Computed values

MgZnSn (F-43m, cubic) was studied in r2SCAN, where its λe-ph equals 0.253 and its electron mean free path at 300 K equals 17.57 nm. Pb3SeTe2 (Immm, orthorhombic) (+2% biaxial strain in the (001) plane) was studied in BEEF-vdW, where its strain energy per atom equals 6.106 meV/atom and its mean in-plane normal stress in the tension-positive convention equals 1.379 GPa. RbAgTe (P-6m2) was studied in rSCAN, where its calculated band gap equals 0.7 eV. Within r2SCAN, CsCuSe (Cmcm, orthorhombic) (+1.2% uniaxial strain along [100]) is found to have a total (electronic + ionic) dielectric constant of 7. Within SevenNet-0 (machine-learned potential), TiGaSi (Cmcm, orthorhombic) (+1.2% biaxial strain in the (001) plane) (remark: without LO-TO splitting) is found to have an ω_max(Γ) of 324 1/cm. CuSnO2 (P63/mmc, hexagonal) was studied in PET-OMat-S (machine-learned potential), where its frequency of the lowest Γ-point optical mode (negative values denote imaginary frequencies) equals -51.36 1/cm. SnSeTe (P-3m1, trigonal) was studied in rVV10 (remark: without LO-TO splitting), where its ω_max(Γ) equals 149 1/cm. Within PBEsol, LiAuH2 (R-3m) (-3% uniaxial strain along [11-20], other dimensions held) is found to have a frequency of the lowest Γ-point optical mode (negative values denote imaginary frequencies) of 240.7 1/cm.